DFT results

- TiTaN2 in Pmmn: r2SCAN+rVV10 (remark: doubtful: it includes the strain energy of another functional's geometry) enthalpy of formation -1.6 eV/atom
- K2Mg2SbBi in P4mm: DFT (r2SCAN) enthalpy of formation -0.7 eV/atom